Calculated properties

compound & space group & system & functional & remark & result & lab value \\
\hline
amorphous InGaZnO$_4$ & - & O atom (bonded to 1 Ga and 2 Zn; 3.90 Å from the defect) at an O vacancy (charge +2; the missing O was bonded to 2 In and 1 Zn; nearest metals Zn at 2.1 Å, In at 2.2 Å, In at 2.4 Å, Ga at 3.1 Å and Ga at 3.4 Å) & LAK on r2SCAN geometries & such values missed their lab check; a learned potential made the glass & ¹⁷O quadrupolar coupling constant C_Q -2.55 MHz & - \\
4H-SiC & P63mc & Cl on C's site, 4H polytype, charge 0, spin 1/2, on the hexagonal site of C, about Cs symmetry, nucleus: C with 4 Si at 1.88 to 1.89 Å, 4.38 Å from the atom with the most spin, mean of 2 alike & HSE & - & ¹³C hyperfine A-tensor eigenvalue closest to zero 18.8 MHz; ¹³C hyperfine tensor eigenvalue with the second-largest absolute value 18.8 MHz; largest-magnitude principal value of the ¹³C hyperfine tensor 23.5 MHz; core-polarization contribution to the ¹³C isotropic hyperfine coupling constant -1.20 MHz & - \\
bare RuAl(110) & - & Ti atom (bonded to 4 O, and to Ru of the surface) of intact adsorbed Ti(OMe)4, coverage 1.00 per nm² & RPBE ΔSCF on r2SCAN+rVV10 geometries & not checked against measurements; less sure for a transition metal in a compound & core-level Ti 2p3/2 binding-energy shift (relative to Ti bonded to 4 O in gaseous Ti(OMe)4, after adding the adsorbate-free surface's work function) -2.67 eV & - \\
pristine AlN(10$\bar{1}$0) & - & Si atom (in C3H9Si; bonded to 3 C, and to N of the surface) of the adsorbed product of the step SiMe3(NMe2) → SiMe3* + NMe2*, adsorbate coverage of 1.08 per nm² & r2SCAN ΔSCF on r2SCAN+rVV10 geometries & its lab check passed, but had no case like this; the product may have lower forms & Si 2p3/2 XPS binding energy referred to the vacuum level of the surface before adsorption and calibrated to a single measured peak 105.76 eV & - \\
diffusion of subsurface N toward the Mo(110) surface & - & 5.3 N/nm² adlayer (3 per cell), initial state: weakest-bound atom at its most stable site up to 2.15 Å deep, final state: at its most stable surface site, others adsorbed throughout & r2SCAN+rVV10 on rescaled rev-vdW-DF2 geometries & not checked against measurements & effective barrier for the overall process, ZPE not included 0.86 eV & - \\
aqueous cleavage of the Si-O bond of Si(CH3)3-OSi(OH)3 (a cluster model of a silylated oxide or low-k film) by HF with H3PO4 & - & 3 additional explicit water molecules, 1 M preassociated etchant, direct pathway without adduct formation & ωB97M-V/C-PCM//B3LYP-D4 & this method missed its lab check & Gibbs free energy of the reactant complex relative to the separated reactants at 25 °C 17.8 kJ mol⁻¹; ΔG(25 °C) for separated reactants → TS (Si–O cleavage with Si–F formation and 2 H transfers) 102.6 kJ mol⁻¹; ΔG$_{PC}$ relative to isolated reactants (T = 25 °C) 15.6 kJ mol⁻¹ & - \\
sapphire (Al$_2$O$_3$) & - & C on the O site complexed with C on the O site, charge state -2, C1 symmetry & r²SCAN & - & average distance to 3 neighbouring Al atoms from the defect C whose closest Al is further away 1.918 Å; mean C–Al distance over 3 neighbors of the defect C with the shorter nearest-Al distance 1.894 Å; total magnetic moment (spin contribution) 0 μ_B & - \\
α-cristobalite SiO$_2$(101) with 4.9 Q3 silanols per nm² & - & etch step (*O)3Si(OH) + HF(g) + H2O(g) → (*O)2SiF(OH) + *OH + H2O(g) (HF breaking the Si-O back bond, with H2O as the proton's relay), 1.63 nm² surface cell & HSE06-D3(BJ)//r2SCAN+rVV10 & not checked against measurements & total co-adsorption energy of the two molecules in the initial state, negative for binding -1.28 eV; E$_{rxn}$, isolated reactants to isolated products 0.06 eV; reaction energy from the separated reactants to the separated products, at the best site found -0.38 eV; energy change from the separated reactants to the products as adsorbed, desorption not included -0.42 eV & - \\
Si & Fd$\bar{3}$m & periodically ordered alloy containing 1 Sn_Si per 32 Si lattice sites, neutral Si$_{31}$Sn supercell, space group I$\bar{4}$3m, (111)[11$\bar{2}$] shear, all other stress components relaxed & r²SCAN & - & strain perpendicular to the slip plane at a shear strain of 42% -2.0 % & - \\
AlAs & - & Al vacancy, lowest-energy configuration for each charge state & DD-r2SCAN & the spin is unsure; not checked against measurements & diagonal component of the isotropic elastic dipole tensor, P$_{11}$ = P$_{22}$ = P$_{33}$ (charge state 0, positive for lattice expansion) -2.2 eV & - \\
Ir(111)-(2×2) with 0.25 ML of O in fcc sites & - & surface Ir atom (bonded to O and 9 Ir, and to W of the adsorbate; 1.1 Å below the adsorbate-free surface's top heavy atom; one of 2 alike) beside reacted W(CO)6 (split into C4O4W (on Ir and O) and 2 × CO (on Ir)), adsorbate coverage of 0.98 per nm² & r2SCAN+rVV10 & other products may be lower & Ir–O bond length 2.03 Å; minimum Ir–Ir bond length 2.62 Å; d$_{max}$(Ir–Ir) 2.85 Å; distance from surface Ir to the bonded W atom of the adsorbate 2.95 Å & - \\
reaction Ru(dmpd)2(g) + 9 H2(g) → Ru(s) + 4 C2H4(g) + 6 CH4(g) & - & dmpd: 2,4-dimethylpentadienyl & CCSD(T) with measured sublimation enthalpies & - & Δ$_r$H(298 K) -4.01 eV & - \\
SiBr$_2$N(CH$_3$)$_2$ on Si-terminated C54-TiSi$_2$(111) & - & - & rev-vdW-DF2 & - & nearest surface Si distance from adsorbate N 1.99 Å; nearest surface Ti distance from adsorbate Si 2.55 Å; nearest-neighbour distance from adsorbate Si to surface Si 2.77 Å; longest intra-adsorbate C-N bond length 1.49 Å; N–Si bond length in the adsorbate 1.93 Å; longest intra-adsorbate Si-Br bond length 2.31 Å & - \\
(501)-oriented Rh surface & Fm$\bar{3}$m & vicinal to (100), no surface reconstruction & RPBE on rescaled PBEsol geometries & not checked against measurements & electron work function 4.67 eV & Rh (Fm-3m): work function 4.98 eV (thermionic emission) \\
bare Mo(110) surface versus an amorphous Si$_3$N$_4$ surface with 4.3 NH$_2$ per nm² and 4.3 NH per nm² & - & initial uptake of bis(tert-butylimido)bis(dimethylamido)molybdenum after the inhibitor ethanol (100 Pa; a full layer wherever it stays), precursor pressure of 10 Pa & transition-state theory on optB88-vdW//r2SCAN+rVV10 (no better than guessing on published processes) & r2SCAN+rVV10 missed its lab check on sticking probabilities; first steps on ideal surfaces, not a film's selectivity; one patch of a glass that a learned potential made; the limits are for a further step that takes 1 s or no time; the slab has a lower form; this approach missed its lab check on selectivity; uptake on Mo(110) is rough; uptake on Si3N4 is rough & lower limit of log10 r$_{uptake}$(Mo(110)) − log10 r$_{uptake}$(Si$_3$N$_4$) at 150 °C -34.2; lower limit of log10 r$_{uptake}$(Mo(110)) − log10 r$_{uptake}$(Si$_3$N$_4$) at 250 °C -28.1; lower limit of log10 r$_{uptake}$(Mo(110)) − log10 r$_{uptake}$(Si$_3$N$_4$) at 350 °C -24.1; log10(uptake rate on Mo(110) / uptake rate on Si$_3$N$_4$) at 150 °C, upper limit -18.1; log10(uptake rate on Mo(110) / uptake rate on Si$_3$N$_4$) at 250 °C, upper limit -14.9; log10(uptake rate on Mo(110) / uptake rate on Si$_3$N$_4$) at 350 °C, upper limit -12.7 & - \\
hydroxylated (001) face of monoclinic-phase HfO$_2$ with bridge-bonded OH at an areal density of 7.6 nm⁻² & - & band of the O-H stretch of hydrogen-bonded OH bonded to two Hf (the higher in wavenumber of 2 such; one mode per cell) at the reacting site after the step O-H* + SiMe3(NMe2) → O-SiMe3* + HNMe2, cell area 1.1 nm² & r2SCAN+rVV10 & such values missed their lab check in r2SCAN+rVV10; the product may have lower forms & wave number (harmonic) 3340 1/cm; harmonic wavenumber after deuteration (H → D) 2433 1/cm & - \\
B2* on Al-terminated Al$_3$Ti(110) & - & - & rev-vdW-DF2 & - & Bader charge on the adsorbate (net) -3.37 e; adsorption-induced work function change at a coverage of one adsorbate per 1.4 nm² 0.03 eV; highest harmonic vibrational frequency of the adsorbate 847 1/cm & - \\
amorphous InGaZnO_x (In/Ga/Zn molar ratio 5/1/3) & - & O atom (bonded to 3 In and 1 Zn at 2.01 to 2.44 Å), quenched sample no. 3, free of defects & r²SCAN & such values missed their lab check; a learned potential made the glass & ¹⁷O quadrupolar coupling constant C_Q -2.59 MHz; quadrupole asymmetry parameter η 0.79 & - \\
precursor complex in the gas-phase ligand metathesis of NbCl$_5$ with SiH$_3$N(CH$_3$)$_2$ yielding Nb(N(CH$_3$)$_2$)Cl$_4$ and SiH$_3$Cl & - & singlet state & PW6B95-D3(BJ)//ωB97X-D3(BJ) & not checked against measurements & H − H(separated reactants) at 298 K -76.5 kJ mol⁻¹ & - \\
C & Fd$\bar{3}$m & Be substitutional complexed with a B substitutional, charge 0, nearly C3v symmetry, atom: the defect's B, with 3 C and 1 Be as neighbours & HSE06 at r2SCAN's lattice & - & highest single-atom vibrational wavenumber with all other atoms frozen 1052 1/cm & - \\
an adlayer of CH3O on Si-terminated TiSi(210) (axes b < c < a) & - & 0.97 nm² cell & optB88-vdW//rev-vdW-DF2 & not checked against measurements & Ē_f per adsorbate (θ = 9.2 nm⁻², zero of energy: CH$_4$(g), H$_2$O(g), H$_2$(g)) 0.14 eV; Ē_f per adsorbate (θ = 10.3 nm⁻², zero of energy: CH$_4$(g), H$_2$O(g), H$_2$(g)) 0.30 eV & - \\
aqueous conversion of [Ba(C5H7O2)(H2O)7]⁺ (distorted tricapped trigonal prismatic, singlet, ligand bound by 2 carbonyl O) to [Ba(C5H7O2)(H2O)5]⁺ (capped octahedral, singlet, ligand bound by 2 carbonyl O) & - & balanced by liquid water; ligand, in any protonation state: acetylacetonate & PBE0-D3(BJ)/SMD//B3LYP-D4 with no outer waters & not checked against measurements & ΔG⦵ at 25 °C -5.1 kJ mol⁻¹ & - \\
W(110) with one top-layer W atom replaced by Cu & - & - & rev-vdW-DF2 & - & Δz of Cu from the topmost clean-surface atoms (positive outward) -0.02 Å; displacement Δr of Cu from its nominal lattice site 0.02 Å; distance from the copper atom to its nearest tungsten neighbor 2.69 Å; atoms-in-molecules (AIM) charge of copper -0.30 e; maximum atomic displacement d$_{max}$ in the host 0.05 Å & - \\
interstitial H in a non-crystalline In-Ga-Zn mixed oxide (In:Ga:Zn = 5:1:6 by moles of metal) & - & model 3 (162 atoms/cell) & HSE & a learned potential made the glass; not checked against measurements; the RPA puts such levels lower in energy & thermodynamic transition level (+1/-1) below E$_C$ (most favorable site per charge state, only hydride configurations at q = -1) -1.09 eV; E$_c$ − E(+1/-1), lowest-energy site for each charge state -0.73 eV & - \\